Within r2SCAN+rVV10//rev-vdW-DF2, Ta(CH₃)₃Cl₂* → Ta(CH₃)₂Cl₂* + CH₃* on Si-terminated TaSi₂(101̄2) with 11.8 preadsorbed Si atoms/nm² (A = 1.53 nm²) (remark: the same calculation in rev-vdW-DF2 missed its lab check on clean surfaces' barriers; the surface itself rearranges; no saddle, as the path falls straight to the products; further bonds break past the saddle; the top lies below the separated reactants or products) is found to have an energy of the proposed path's top above the adsorbed reactant of -0.35 eV and an energy of the proposed path's top relative to the gas-phase reactant of -1.08 eV. Within optB88-vdW//rev-vdW-DF2, the reaction AlH3(N(CH3)3)* → AlH3* + N(CH3)3* on Al/Rh-terminated RhAl(110) precovered with 3.0 PF3 per nm² (1.01 nm² cell) (remark: the same calculation in rev-vdW-DF2 missed its lab check on clean surfaces' barriers; no saddle, and the path may rise further) is found to have an energy of the proposed path's top above the adsorbed reactant of 1.32 eV and an energy of the proposed path's top relative to the gas-phase reactant of -1.63 eV. Within rev-vdW-DF2, the reaction HfCp(NH)Cl* → Hf(HCl)CpN* on Hf/N-terminated HfN(100) (remark: this method missed its lab check; probably too high; no saddle, and the path may rise further; a reactant or product has no intact minimum) is found to have an energy of the proposed path's top above the adsorbed reactant of 3.66 eV. Within optB88-vdW//rev-vdW-DF2, the splitting of SiH₃N(CH₃)₂* into N(CH₃)₂* and SiH₃* on the silicon-terminated (111) face of CoSi₂ already carrying 9.0 adsorbed chlorine atoms per square nanometer (A = 1.12 nm²) (remark: the same calculation in rev-vdW-DF2 missed its lab check on clean surfaces' barriers; the surface itself rearranges; the layer rearranges into a higher form than its reference, and a lower one may exist; may include a further rebuilding of the surface; a lower path may have been missed; no saddle, and the path may rise further) is found to have an energy of the proposed path's top above the adsorbed reactant of 2.50 eV and an energy of the proposed path's top relative to the gas-phase reactant of 1.96 eV. the reaction Sc(Me-amd)Cp2* → Sc(Me-amd)(Cp)* + (Cp)* on Al/Sc-terminated Al3Sc(111) precovered with 2.5 CH3CH(CH2)CH3 per nm² (2.03 nm² cell, Me-amd: N,N'-dimethylacetamidinate) was studied in optB88-vdW//rev-vdW-DF2 (remark: the same calculation in rev-vdW-DF2 missed its lab check on clean surfaces' barriers; the barrier may be far too high, as the path may not begin at the reactant's lowest pose; the barrier may be far too high, as the top wasn't joined to the reactant; no saddle, as the path falls straight to the products), where its energy of the proposed path's top above the adsorbed reactant equals 1.32 eV. Within RPBE//rev-vdW-DF2, MoF₅* → MoF₄* + F* on tetragonal MoSi₂(112), Si-terminated, 3.2 N(CH₃)₂ nm⁻² precoverage (A = 1.24 nm²) (remark: an adsorbed state may be short-lived; it may split as it lands; no saddle, as the path falls straight to the products; further bonds break past the saddle) is found to have an energy of the proposed path's top above the adsorbed reactant of 0.37 eV. the surface reaction Ru(dmbd)(CO)₃* -> Ru(CO)₃* + dmbd* over the (0001) facet of Ru precovered with 3.8 CO per nm² (1.59 nm² cell, dmbd: 2,3-dimethylbutadiene) was studied in rev-vdW-DF2 (remark: this method missed its lab check on clean surfaces' barriers; a ligand is bound by another atom than usual; an adsorbed state may be short-lived; the barrier may be far too high, as the top wasn't joined to the reactant; no saddle, as the path falls straight to the products), where its energy of the proposed path's top above the adsorbed reactant equals 0.67 eV. the splitting of Al(CH₃)₂Cl* into Al(CH₃)Cl* and CH₃* on the aluminum-terminated (110) face of Al₃Ta already carrying 8.6 adsorbed chlorine atoms per square nanometer (A = 1.4 nm²) was studied in rev-vdW-DF2 (remark: this method missed its lab check on clean surfaces' barriers; the surface itself rearranges; an adsorbed state may be short-lived; the layer has a lower arrangement that the search missed; may include a further rebuilding of the surface; no saddle, and the path may rise further; the reactant is unbound in this method, so this means little), where its energy of the proposed path's top above the adsorbed reactant equals 0.07 eV. the cleavage of BH₃* into BH₂* and H* on the (111) face of iridium predosed with 2.5 Me-amd per square nanometre (1.61 nm² cell, Me-amd: N,N'-dimethylacetamidinate) was studied in rev-vdW-DF2 (remark: this method missed its lab check on clean surfaces' barriers; no saddle was found on the path; further bonds break past the saddle; the top lies below the separated reactants or products), where its energy of the proposed path's top above the adsorbed reactant equals -0.01 eV and its energy of the proposed path's top above the separately adsorbed products equals -0.04 eV. Within optB88-vdW//rev-vdW-DF2, SiClI* → SiI* + Cl* on Si/Ti-terminated Ti₅Si₃(0001) (remark: the same calculation in rev-vdW-DF2 missed its lab check; the program warned about an electronic state; no saddle, and the path may rise further) is found to have an energy of the proposed path's top above the adsorbed reactant of 0.22 eV. the reaction AlI₄* → AlI₃* + I* on Al-terminated D023-ZrAl₃(110) was studied in rev-vdW-DF2 (remark: this method missed its lab check; no saddle, as the path falls straight to the products), where its energy of the proposed path's top above the adsorbed reactant equals 0.04 eV. Within optB88-vdW//rev-vdW-DF2, the reaction Al(C2H5)2I* → Al(C2H5)2* + I* on Al/Cu-terminated θ-CuAl2(101) (remark: the same calculation in rev-vdW-DF2 missed its lab check; a bond is so stretched that an adsorbate may be little more than its pieces; no saddle was found on the path; the top lies below the separated reactants or products) is found to have an energy of the proposed path's top above the adsorbed reactant of 0.00 eV. Within optB88-vdW//rev-vdW-DF2, the Co(CO)₄* → Co(CO)₃* + CO* step on a mixed Al/Co-terminated CoAl(110) slab carrying 4.4 co-adsorbed CO per nm² beforehand (A = 0.91 nm²) (remark: the same calculation in rev-vdW-DF2 missed its lab check on clean surfaces' barriers; an adsorbed state may be short-lived; it may split as it lands; no saddle, as the path falls straight to the products) is found to have an energy of the proposed path's top above the adsorbed reactant of 0.14 eV. Within rev-vdW-DF2, the reaction HBr* → Br* + H* on Si/Ti-terminated C54-TiSi2(131) (axes a < b < c) (remark: this method missed its lab check; probably too high; no saddle, as the path falls straight to the products; the top lies below the separated reactants or products) is found to have an energy of the proposed path's top above the adsorbed reactant of -0.09 eV and an energy of the proposed path's top relative to the gas-phase reactant of -0.77 eV.